crystal & symmetry & system & theory & second-best-axis μ$_p$ at room temperature computed with AMSET [cm²/(V s)] & relative contribution of polar optical phonons to hole scattering in the pure crystal at room temperature [%] & intrinsic hole–polar-phonon scattering rate at room temperature [per ps] & μ$_h$ (p = 10¹⁹ cm⁻³, 300 K, AMSET) [cm²/(V s)] & AMSET electrical conductivity at room temperature for a hole concentration of 10¹⁹ cm⁻³ [S/cm] & maximum p-type power factor along the best axis at room temperature from AMSET [μW/(cm K²)] \\
\hline
orthorhombic Mg2 O5 W1 & Cmcm & temperature: 300, carriers: holes, doping: 19 & r²SCAN & 8 & 99 & 139.8 & 8 & 13 & 9.2 \\
Si3As2S3 & Imm2 & temperature: 300, carriers: holes, doping: 19 & r²SCAN & 76 & 86 & 23.4 & 105 & 169 & 27.4 \\
rhombohedral Ge1 O3 Sn1 & R$\bar{3}$ & temperature: 300, carriers: holes, doping: 19 & r²SCAN & 72 & 89 & 34.8 & 59 & 95 & 5.2 \\